First-principles data

At the DFT (r2SCAN) level, MgNi7P2 (I4/mmm) shows an interband ε2 at 3 eV of 11 and an interband ε2 at 5 eV of 5.5.
According to DFT (r2SCAN), Zn7Al2 (P-31m) has an interband ε2 at 0.5 eV of 204, an interband ε2 at 0.75 eV of 112, an interband ε2 at 1 eV of 48, an interband ε2 at 1.25 eV of 24, an interband ε2 at 1.5 eV of 13 and an interband ε2 at 2 eV of 8.6.
At the DFT (r2SCAN) level, TaRu2Au (P4/mmm) shows an interband ε2 at 0.5 eV of 22, an interband ε2 at 0.75 eV of 29, an interband ε2 at 1 eV of 29, an interband ε2 at 1.25 eV of 26, an interband ε2 at 1.5 eV of 30 and an interband ε2 at 2 eV of 38.
According to DFT (r2SCAN), LaGeSi (Immm) has an interband ε2 at 0.5 eV of 66, an interband ε2 at 0.75 eV of 42, an interband ε2 at 1 eV of 25, an interband ε2 at 1.25 eV of 25, an interband ε2 at 1.5 eV of 26 and an interband ε2 at 2 eV of 17.
At the DFT (r2SCAN) level, LaMn2Ir3 (P6/mmm) shows an interband ε2 at 3 eV of 16 and an interband ε2 at 5 eV of 7.5.
According to DFT (r2SCAN), YZnAlGe2 (P3m1) has an interband ε2 at 0.5 eV of 1.6, an interband ε2 at 0.75 eV of 1.7, an interband ε2 at 1 eV of 16, an interband ε2 at 1.25 eV of 20, an interband ε2 at 1.5 eV of 20 and an interband ε2 at 2 eV of 16.
At the r2SCAN+rVV10 level, Sr2Ag3InSb4 (P-4m2) shows an interband ε2 at 3 eV of 15 and an interband ε2 at 5 eV of 5.9.
At the DFT (r2SCAN) level, BaMg3Rh2 (P6/mmm) shows an interband ε2 at 0.5 eV of 53, an interband ε2 at 0.75 eV of 50, an interband ε2 at 1 eV of 29, an interband ε2 at 1.25 eV of 16, an interband ε2 at 1.5 eV of 12 and an interband ε2 at 2 eV of 11.